| Compound | Symmetry | Case | Functional | Remark | Result |
|---|---|---|---|---|---|
| CaZnPH | R-3m | - | DFT (PBEsol) | - | ΔE_f -0.74 eV per atom |
| GaSnAgF6 | P312 | -2% equibiaxial strain in (11-20) | DFT (PBEsol) | - | average volume per atom 15.0 Å3/atom |
| Ga5PAs3Sb | Imm2 | - | optPBE-vdW | - | average volume per atom 24.6 Å3/atom |
| SnIn2STe2 | P3m1 | keeping the In2GeSTe2 lattice | DFT (LDA) | without LO-TO splitting | highest Γ-point phonon frequency 182 cm⁻¹ |
| Sc4Ga2CN | P-3m1 | - | DFT (PBEsol) | - | density of states N(E) averaged over approximately E_F ± 0.2 eV 0.488 states/eV per atom; G_H 70.31 GPa; Young's modulus (Voigt–Reuss–Hill average) 172.3 GPa; elastic stiffness c11 207.8 GPa; elastic stiffness c12 64.31 GPa; elastic stiffness c13 47.11 GPa |
| InSc3Sr2O8 | Cm | +0.75% equibiaxial strain in (100) | hybrid DFT (HSE06) | - | maximum first-shell bond length around oxygen 2.307 Å; ε_zz (z normal to the (100) plane) -0.586 % |
| B2NP | P-4m2 | +2.4% equibiaxial strain in (110) | HSEsol | - | theoretical bandgap energy 1.73 eV |
| CuSiBiS | R3m | - | PET-OMAD-S (machine-learned potential) | - | ΔE_f -0.04 eV per atom |
| Pd3Zr | I4/mmm | - | BEEF-vdW | - | product of resistivity and electron mean free path in the ab plane 15.26 10⁻¹⁶ Ω m²; ρλ figure of merit for c-axis transport 16.98 10⁻¹⁶ Ω m² |
| AlRhIrTa | I-4m2 | - | PET-OMAD-S (machine-learned potential) | - | elastic stiffness c44 105.2 GPa; VRH Poisson's ratio 0.329; aggregate compressional wave velocity V_P 5.095 km/s; speed of sound (shear waves, polycrystal) 2.572 km/s; θ_D from elastic constants 350.7 K |
| β-NaFeO2-type MgSiN2 | - | - | DFT (r2SCAN) | - | mean high-frequency relative permittivity 4.074; static refractive index n(0) averaged over directions 2.018 |
| Sc4Cu3 | R-3m | - | DFT (PBEsol) | - | density of states N(E) averaged over approximately E_F ± 0.2 eV 0.989 states/eV per atom; G_H 29.16 GPa; Young's modulus (Voigt–Reuss–Hill average) 77.89 GPa; elastic stiffness c11 118.0 GPa; elastic stiffness c12 73.84 GPa; elastic stiffness c13 52.59 GPa |